Simulation summary

Mg4Ni2PtO8 in I4/mmm, #139 by r²SCAN → total magnetic moment per atom 0.00 μB/atom